DFT results

Q: What does PBEsol give for LaRe$_3$Si$_2$ (lanthanum rhenium silicide) in P6/mmm, no. 191 ((0001) plane strained biaxially by +2%)?
A: The relative change in the (0001) interplanar spacing is -1.639 %.

Task: estimate the PBEsol result for CrMnNi$_2$As$_2$ (chromium manganese nickel arsenide) in P$\bar{6}$2m, no. 189 ((0001) plane strained biaxially by +1.5%).
Answer: relative change in the (0001) interplanar spacing -1.566 %

Task: estimate the PBE result for ordered Ga$_{0.5}$In$_{0.5}$As$_{0.5}$Sb$_{0.5}$ in P3m1, no. 156 ((0001) plane strained biaxially by -0.75%).
Answer: relative change in the (0001) interplanar spacing 0.375 %

Task: estimate the PBEsol result for InAl4N5 in R-3m (-2.25% biaxial strain in the (0001) plane).
Answer: relative change in the (0001) interplanar spacing 0.599 %

Task: estimate the PBE+D3(BJ) result for trigonal tellurium ((0001) plane strained biaxially by +2.4%).
Answer: relative change in the (0001) interplanar spacing -1.829 %

Q: What does r²SCAN give for C$_2$CaK$_2$O$_6$ in R$\bar{3}$m, no. 166 ((0001) plane strained biaxially by -3%)?
A: The relative change in the (0001) interplanar spacing is 3.843 %.

Q: What does PBE give for MnZrO$_3$ (manganese zirconium oxide) in R3c, no. 161 ((0001) plane strained biaxially by -3%)?
A: The relative change in the (0001) interplanar spacing is 3.154 %.

Q: What does r²SCAN give for the Ag-In compound Ag$_3$In in P$\bar{3}$m1, no. 164 ((0001) plane strained biaxially by -2.4%)?
A: The relative change in the (0001) interplanar spacing is 2.086 %.

Q: What does PBEsol give for ordered HgS$_{0.5}$Se$_{0.5}$ in P3m1, no. 156 ((0001) plane strained biaxially by +1.2%)?
A: The relative change in the (0001) interplanar spacing is -1.087 %.

Q: What does r²SCAN give for LuPtSn in P-62m (+3% biaxial strain in the (0001) plane)?
A: The relative change in the (0001) interplanar spacing is -4.278 %.

Task: estimate the PBE+D3(BJ) result for ordered HfS$_{0.5}$Se$_{1.5}$ in P$\bar{3}$m1, no. 164 ((0001) plane strained biaxially by -2%).
Answer: relative change in the (0001) interplanar spacing 0.774 %

Task: estimate the PBE result for Hf$_4$AlN$_3$ (hafnium aluminum nitride) in P6$_3$/mmc, no. 194 ((0001) plane strained biaxially by +0.5%).
Answer: relative change in the (0001) interplanar spacing -0.391 %

Q: What does PBE+D3(BJ) give for ordered SnS$_{1.5}$Se$_{0.5}$ in P3m1, no. 156 ((0001) plane strained biaxially by -1%)?
A: The relative change in the (0001) interplanar spacing is 0.777 %.

Q: What does PBEsol give for Ag$_3$AsSe$_3$ in R3c, no. 161 ((0001) plane strained biaxially by +1.5%)?
A: The relative change in the (0001) interplanar spacing is -2.052 %.

Task: estimate the PBE+D3(BJ) result for NbWS2Se2 in P-6m2 (+1% biaxial strain in the (0001) plane).
Answer: relative change in the (0001) interplanar spacing -0.309 %

Task: estimate the PBEsol result for Sn$_3$PtS$_8$ (tin platinum sulfide) in R$\bar{3}$m, no. 166 ((0001) plane strained biaxially by +1.6%).
Answer: relative change in the (0001) interplanar spacing -0.640 %

Task: estimate the rVV10 result for Ge$_2$Sc$_2$Te$_5$ in P$\bar{3}$m1, no. 164 ((0001) plane strained biaxially by -3%).
Answer: relative change in the (0001) interplanar spacing 2.226 %

Q: What does PBEsol give for GeSSr$_3$ in P3m1, no. 156 ((0001) plane strained biaxially by +1%)?
A: The relative change in the (0001) interplanar spacing is 0.011 %.

Q: What does PBE+D3(BJ) give for ordered In$_{0.5}$Ga$_{0.5}$S in P$\bar{6}$m2, no. 187 ((0001) plane strained biaxially by +1.5%)?
A: The relative change in the (0001) interplanar spacing is -0.887 %.

Task: estimate the PBEsol result for MgCd2ZnS4 in P3m1 (+1.5% biaxial strain in the (0001) plane).
Answer: relative change in the (0001) interplanar spacing -1.205 %

Q: What does LDA give for CePtIn in P-62m (+0.5% biaxial strain in the (0001) plane)?
A: The relative change in the (0001) interplanar spacing is -0.679 %.

Q: What does r²SCAN give for ordered GaP$_{0.5}$As$_{0.5}$ in P3m1, no. 156 ((0001) plane strained biaxially by +4.5%)?
A: The relative change in the (0001) interplanar spacing is -1.699 %.

Task: estimate the PBE+D3(BJ) result for WMoS3Te in P3m1 (+1.6% biaxial strain in the (0001) plane).
Answer: relative change in the (0001) interplanar spacing -0.566 %

Task: estimate the PBE result for ordered Si$_{0.5}$Sn$_{0.5}$ in P6$_3$mc, no. 186 ((0001) plane strained biaxially by -0.5%) (remark: doubtful).
Answer: relative change in the (0001) interplanar spacing 0.174 %

Q: What does PBEsol give for Mo7CrN8 in P3m1 (+3.6% biaxial strain in the (0001) plane)?
A: The relative change in the (0001) interplanar spacing is -2.419 %.

Q: What does r²SCAN give for Mo3AlC2 in P63/mmc (-2.4% biaxial strain in the (0001) plane)?
A: The relative change in the (0001) interplanar spacing is 2.189 %.

Q: What does PBE give for K$_2$PtC$_2$ (potassium platinum carbide) in P$\bar{3}$m1, no. 164 ((0001) plane strained biaxially by -1%)?
A: The relative change in the (0001) interplanar spacing is 0.063 %.

Task: estimate the PBEsol result for ordered Sn$_{1.5}$Ge$_{0.5}$C in P3m1, no. 156 ((0001) plane strained biaxially by -1.2%).
Answer: relative change in the (0001) interplanar spacing 0.717 %

Q: What does r2SCAN+D3(BJ) give for ordered NbS$_{1.25}$Se$_{0.75}$ in P3m1, no. 156 ((0001) plane strained biaxially by +3%)?
A: The relative change in the (0001) interplanar spacing is -1.310 %.

Q: What does rev-vdW-DF2 give for GeSi5C5Sn in P3m1 (-2.4% biaxial strain in the (0001) plane)?
A: The relative change in the (0001) interplanar spacing is 0.330 %.

Q: What does PBE give for Sn2GeSi4 in R3m (+1% biaxial strain in the (0001) plane)?
A: The relative change in the (0001) interplanar spacing is -0.397 %.

Q: What does r²SCAN give for α-titanium aluminum carbide 312 ((0001) plane strained biaxially by -3%)?
A: The relative change in the (0001) interplanar spacing is 1.356 %.